[r²SCAN] Ti3TaCo4Al4 [Pmm2, orthorhombic] (remark: doubtful: it includes the strain energy of another functional's geometry): E_f = -0.21 eV atom⁻¹
[r²SCAN] Sc5MnPd4 [P4/mmm]: E_f = -0.75 eV atom⁻¹
[vdW-DF2] C26H10N4Se4 [P-1, triclinic] (remark: doubtful: it includes the strain energy of another functional's geometry): E_f = 0.06 eV atom⁻¹
[GGA-PBEsol] TaAsS [Immm, orthorhombic]: E_f = -0.69 eV atom⁻¹
[HSE] Ba3TaSe6 [C2/m, monoclinic] (remark: doubtful: it includes the strain energy of another functional's geometry): E_f = -1.50 eV atom⁻¹
[GGA-PBEsol] EuNi5 [P6/mmm, hexagonal]: E_f = -0.18 eV atom⁻¹
[GGA-PBEsol] USiS [P4/nmm, tetragonal]: E_f = -0.98 eV atom⁻¹
[BLYP] BaCu2O3 [Cmmm, orthorhombic] (remark: doubtful: it includes the strain energy of another functional's geometry): E_f = -1.38 eV atom⁻¹
[vdW-DF3-opt1] AgSbTe2 [Cmmm, orthorhombic]: E_f = 0.01 eV atom⁻¹ [measured: AgSbTe2 (Fm-3m): formation enthalpy = -0.115 eV/atom (298 K, EMF)]
[rVV10] C2As2Te3 [Pnma]: E_f = 0.93 eV atom⁻¹
[LDA] BaBi2S4 [Cmcm] (remark: doubtful: it includes the strain energy of another functional's geometry): E_f = -0.98 eV atom⁻¹
[SOGGA11] MgYNi2 [P63/mmc, hexagonal]: E_f = -0.35 eV atom⁻¹
[rMS-RPBEl] La2RhIn4Si2 [I4/mmm, tetragonal] (remark: doubtful: it includes the strain energy of another functional's geometry): E_f = -0.50 eV atom⁻¹
[rev-vdW-DF2] Ti2ZrSiGe5 [C2] (remark: doubtful: it includes the strain energy of another functional's geometry): E_f = -0.40 eV atom⁻¹
[HSE] ZrTi5Sn2O [Cm, monoclinic] (remark: doubtful: it includes the strain energy of another functional's geometry): E_f = -0.90 eV atom⁻¹
[HSE] ordered PbHgS0.5Se1.5 [P3m1, trigonal]: E_f = -0.31 eV atom⁻¹